Calculated properties

Within PBE, rhombohedral ordered HfTa0.5Nb0.5V4 [R3m] is found to have a theoretical density of 9.122 g/cm3, a mean nearest-neighbour distance of 2.669 Å, a length of lattice vector a of 5.086 Å, a lattice constant c of 25.31 Å, an average nearest-neighbor distance around Ta (CN = 16) of 2.997 Å and an average nearest-neighbor distance around Nb (CN = 16) of 2.998 Å. orthorhombic CaZn3Cu2 [Cmmm] was studied in PBEsol, where its theoretical density equals 6.342 g/cm3, its mean nearest-neighbour distance equals 2.602 Å, its length of lattice vector a equals 5.091 Å, its b-axis lattice constant equals 9.071 Å, its lattice constant c equals 4.120 Å and its average nearest-neighbor distance around Cu (CN = 6) equals 2.526 Å. Within r²SCAN, orthorhombic HfTi2Nb2C2N3 [Imm2] is found to have a theoretical density of 8.155 g/cm3, a mean nearest-neighbour distance of 2.182 Å, a length of lattice vector a of 3.111 Å, a b-axis lattice constant of 4.420 Å, a lattice constant c of 15.58 Å and an average nearest-neighbor distance around Ti (CN = 6) of 2.190 Å. trigonal La2Ni3PdZn3Ge3 [P3m1] was studied in PBEsol, where its theoretical density equals 8.154 g/cm3, its mean nearest-neighbour distance equals 2.597 Å, its length of lattice vector a equals 5.315 Å, its lattice constant c equals 8.109 Å, its average nearest-neighbor distance around Pd (CN = 6) equals 2.598 Å and its average nearest-neighbor distance around Ni (CN = 6) equals 2.524 Å. Sr2PbBaHF7 [Pm] was studied in PBEsol, where its theoretical density equals 5.276 g/cm3, its mean nearest-neighbour distance equals 2.431 Å, its length of lattice vector a equals 7.136 Å, its b-axis lattice constant equals 4.186 Å, its lattice constant c equals 7.302 Å and its lattice angle β of the conventional cell equals 109.4 degrees. Within r²SCAN, orthorhombic ordered Ga0.25Al0.75Sb [Amm2] is found to have a theoretical density of 4.504 g/cm3, a mean nearest-neighbour distance of 2.669 Å, a length of lattice vector a of 4.365 Å, a b-axis lattice constant of 8.730 Å, a lattice constant c of 12.34 Å and an average nearest-neighbor distance around Sb (CN = 4) of 2.673 Å. triclinic InGaAl10N6P6 [P1] was studied in PBEsol, where its theoretical density equals 3.300 g/cm3, its mean nearest-neighbour distance equals 2.067 Å, its length of lattice vector a equals 6.637 Å, its b-axis lattice constant equals 6.966 Å, its lattice constant c equals 9.206 Å and its average nearest-neighbor distance around Ga (CN = 4) equals 2.161 Å. tetragonal CaTiO3 [I4/mcm] was studied in PBE, where its theoretical density equals 3.946 g/cm3, its mean nearest-neighbour distance equals 2.057 Å, its length of lattice vector a equals 5.407 Å, its lattice constant c equals 7.825 Å and its average nearest-neighbor distance around Ca (CN = 12) equals 2.738 Å. When it is measured, a = 5.498, c = 7.783 Å (tetragonal, high-temperature phase, between 1498 and 1634 K). When CaTiO3 (perovskite, Pnma) is measured, the density is 3.98 g/cm³. Within PBE, monoclinic ordered Ge0.5Sn0.5O2 [P21/c] is found to have a theoretical density of 6.363 g/cm3, a mean nearest-neighbour distance of 1.935 Å, a length of lattice vector a of 5.537 Å, a b-axis lattice constant of 4.693 Å, a lattice constant c of 5.552 Å and a lattice angle β of the conventional cell of 112.5 degrees. Within PBEsol, InGa2Al3P2N4 [Cm] is found to have a theoretical density of 4.369 g/cm3, a mean nearest-neighbour distance of 2.021 Å, a length of lattice vector a of 17.80 Å, a b-axis lattice constant of 3.444 Å, a lattice constant c of 5.918 Å and a lattice angle β of the conventional cell of 108.2 degrees. Within PBEsol, monoclinic Mn5Pt3Ni4 [Pm] (remark: not the ground state) is found to have a theoretical density of 12.08 g/cm3, a mean nearest-neighbour distance of 2.538 Å, a length of lattice vector a of 5.227 Å, a b-axis lattice constant of 3.689 Å, a lattice constant c of 8.159 Å and a lattice angle β of the conventional cell of 107.0 degrees. cubic ordered Al0.75Ga0.25N [Pm-3m] was studied in PBEsol, where its theoretical density equals 4.988 g/cm3, its mean nearest-neighbour distance equals 2.049 Å, its length of lattice vector a equals 4.098 Å, its average nearest-neighbor distance around Al (CN = 6) equals 2.049 Å and its average nearest-neighbor distance around Ga (CN = 6) equals 2.049 Å. Be3La2As2P2 [Amm2] was studied in PBE, where its theoretical density equals 4.098 g/cm3, its mean nearest-neighbour distance equals 2.351 Å, its length of lattice vector a equals 4.226 Å, its b-axis lattice constant equals 7.618 Å, its lattice constant c equals 13.01 Å and its average nearest-neighbor distance around P (CN = 2) equals 2.164 Å. tetragonal HfWSn2Si4O16 [P-4m2] was studied in PBEsol, where its theoretical density equals 6.229 g/cm3, its mean nearest-neighbour distance equals 1.714 Å, its length of lattice vector a equals 6.562 Å, its lattice constant c equals 5.993 Å, its average nearest-neighbor distance around Hf (CN = 8) equals 2.168 Å and its average nearest-neighbor distance around W (CN = 8) equals 2.117 Å. monoclinic NiPtAs4 [P21/c] was studied in PBEsol, where its theoretical density equals 9.171 g/cm3, its mean nearest-neighbour distance equals 2.391 Å, its length of lattice vector a equals 5.847 Å, its b-axis lattice constant equals 5.852 Å, its lattice constant c equals 5.858 Å and its lattice angle β of the conventional cell equals 90.01 degrees. tetragonal ordered CsBr0.5Cl0.5 [P4/mmm] was studied in PBEsol, where its theoretical density equals 4.379 g/cm3, its mean nearest-neighbour distance equals 3.607 Å, its average nearest-neighbor distance around Br (CN = 8) equals 3.607 Å and its average nearest-neighbor distance around Cl (CN = 8) equals 3.607 Å. Within LDA, monoclinic ordered ZnSi0.5Ge0.5N2 [Pc] is found to have a theoretical density of 5.664 g/cm3, a mean nearest-neighbour distance of 1.820 Å, a length of lattice vector a of 5.072 Å, a b-axis lattice constant of 5.304 Å, a lattice constant c of 8.053 Å and a lattice angle β of the conventional cell of 128.9 degrees. trigonal Cs2RbSn3Br9 [P-3m1] was studied in PBE, where its theoretical density equals 3.877 g/cm3, its mean nearest-neighbour distance equals 3.181 Å, its length of lattice vector a equals 8.324 Å, its lattice constant c equals 10.18 Å, its average nearest-neighbor distance around Cs (CN = 12) equals 4.166 Å and its average nearest-neighbor distance around Rb (CN = 12) equals 4.149 Å. Within PBEsol, orthorhombic Ti4CN [F222] is found to have a theoretical density of 4.747 g/cm3, a mean nearest-neighbour distance of 2.056 Å, an average nearest-neighbor distance around N (CN = 6) of 2.070 Å and an average nearest-neighbor distance around C (CN = 6) of 2.079 Å. Within LDA, rhombohedral Sr3MgIrO6 [R-3c] is found to have a theoretical density of 6.761 g/cm3, a mean nearest-neighbour distance of 2.124 Å, a length of lattice vector a of 9.453 Å, a lattice constant c of 10.96 Å and an average nearest-neighbor distance around Mg (CN = 6) of 2.136 Å. Experiment gives it a = 9.666, c = 11.103 Å (K4CdCl6 type, powder, X-ray Rietveld refinement). trigonal ordered HfSe1.5S0.5 [P-3m1] was studied in PBE+D3(BJ), where its theoretical density equals 7.307 g/cm3, its mean nearest-neighbour distance equals 2.618 Å, its length of lattice vector a equals 7.378 Å, its lattice constant c equals 6.035 Å, its average nearest-neighbor distance around S (CN = 3) equals 2.551 Å and its average nearest-neighbor distance around Se (CN = 3) equals 2.666 Å. orthorhombic Ti2VC3 [Immm] was studied in PBEsol, where its theoretical density equals 5.337 g/cm3, its mean nearest-neighbour distance equals 2.104 Å, its length of lattice vector a equals 2.990 Å, its b-axis lattice constant equals 4.231 Å, its lattice constant c equals 8.986 Å and its average nearest-neighbor distance around Ti (CN = 6) equals 2.124 Å. 3C-silicon carbide was studied in r²SCAN, where its theoretical density equals 3.224 g/cm3, its mean nearest-neighbour distance equals 1.886 Å, its average nearest-neighbor distance around C (CN = 4) equals 1.886 Å and its average nearest-neighbor distance around Si (CN = 4) equals 1.886 Å. In the lab, it shows a density of 3.2 g/cm³ (cubic, 298 K). cubic SnPbZr6O8F12 [F-43m] was studied in PBEsol, where its theoretical density equals 6.328 g/cm3, its mean nearest-neighbour distance equals 2.176 Å, its length of lattice vector a equals 10.89 Å, its average nearest-neighbor distance around Pb (CN = 4) equals 2.535 Å and its average nearest-neighbor distance around Sn (CN = 4) equals 2.497 Å.